compound  symmetry  theory  energy of mixing from Si and Ge in the P63/mmc structure [meV/atom]
Si3Ge  P3m1  GGA-PBE  18.81